Computed values

Calculations on NiAs-type CuSn (10-10) (film thickness 3.6 Å) with PBEsol yield a mean nearest-neighbor separation of 2.534 angstrom, a slab thickness between the outermost nuclei of 1.814 angstrom and a shortest interatomic contact of 2.496 angstrom.
With PBEsol, we obtain for β-SiC (remark: doubtful) a mixing energy relative to Si and C in the Fd-3m structure of -248.2 meV/atom.
With LDA, we obtain for tetragonal FeZr2 a near-Fermi-level density of states (DOS, window half-width ≈ 0.2 eV) of 0.978 states/eV per atom.
Calculations on Ni2InSb (space group Pmn21) with PBEsol yield an atomic volume of 16.0 Å3/atom.
Calculations on ordered Si0.375Ge0.625 (space group No. 215) with r2SCAN yield a highest Gamma-point phonon wavenumber of the calculated cell of 411.6 cm-1 and a mixing energy relative to Si and Ge in the Fd-3m structure of 17.59 meV/atom.
Calculations on Ag substituting for Pd in Na2PdC2 (space group P-3m1) (1 in 6) with PBEsol (remark: doubtful) yield a total magnetization of the cell of 0.288 μB and a maximum site-projected spin moment of 0.009 μB.
With PBEsol, we obtain for the (1 0 0) surface of rammelsbergite (NiAs2) (space group No. 58) (film thickness 11.8 Å) a near-Fermi-level density of states (DOS, window half-width ≈ 0.2 eV) of 0.332 states/eV per atom.
Calculations on a neutral Ti vacancy (VTi) in TiC (space group No. 194) (C-rich environment, 32 atoms per supercell) with PBEsol yield a formation energy E_f of 7.47 eV.
Calculations on Sn4Pt (0 0 1) (space group No. 68) (film thickness 6.4 Å) with r2SCAN yield a mean nearest-neighbor separation of 2.649 angstrom, a slab thickness between the outermost nuclei of 4.944 angstrom and a shortest interatomic contact of 2.640 angstrom.
With PBEsol, we obtain for Ge substituting for Al in fluorite-type PtAl2 (space group Fm-3m) (1 in 16) a near-Fermi-level density of states (DOS, window half-width ≈ 0.4 eV) of 0.381 states/eV per atom.
Calculations on S-site Sb (SbS) (site 2 of 3) in ordered CdS0.75Te0.25 (space group No. 156) (1 out of 12) with PBEsol yield a unit cell dimension a of 4.241 angstrom, a lattice parameter c of 14.07 angstrom, an average bond length at the dopant site (4 nearest neighbors) of 2.693 angstrom and a lattice volume change on a per-atom basis of 1.640 %.
Calculations on the (11-20) surface of GaAlNAs (space group P3m1) (8.8 Å film) with r2SCAN yield a surface energy γ of -0.04 J m-2.
With PBEsol, we obtain for WMo3TaY (space group No. 160) a density ρ of 11.46 g/cm3, a mean nearest-neighbor separation of 2.816 angstrom, a unit cell dimension a of 5.324 angstrom, a lattice parameter c of 13.13 angstrom, an average nearest-neighbor distance around W (CN = 6) of 2.675 angstrom and an average nearest-neighbor distance around Mo (CN = 6) of 2.666 angstrom.
Calculations on trigonal Te (space group P3221) (under +1.6% of biaxial strain in the (0001) plane) with r2SCAN+D3(BJ) yield a theoretical largest energy gap near the Fermi level of 0.309 eV and a theoretical E_LUMO − E_HOMO of 0.309 eV. Experimentally, unstrained Te (hexagonal, P3121) has a band gap of 0.33 eV.
With PBE, we obtain for the (010) surface of PdAuSn8 (space group C222) (5.9 Å film) (remark: doubtful) a near-Fermi-level density of states (DOS, window half-width ≈ 0.2 eV) of 0.201 states/eV per atom.
Calculations on an atomically thin sheet of BiSbS3 (space group No. 160) (1-layer-thick film) with PBE+D3(BJ) yield a theoretical VBM–CBM gap of 0.89 eV.